Compound & Functional & Total-energy difference E − E_P1 [meV atom⁻¹] \\
\hline
α-cristobalite SiO$_{2}$ & WC & -44.54 \\